According to r2SCAN+rVV10, OH/4H-SiC(0001) (one adsorbate on each top Si) after OH → F substitution at 12.2 nm⁻² (in-plane supercell area: 0.98 nm2) (remark: a rebuilt layer, which a real surface needn't reach; from a provisional projection; on the hexagonally stacked one of this polytype's two terraces; the starting surface has a lower form) has a mean ICOHP of the intact back bonds to C before the modification (surface Si bonded to 1 F of the added atoms) of -7.27 eV and a mean ICOHP of the intact back bonds to C after the modification (surface Si bonded to 1 F of the added atoms) of -7.28 eV.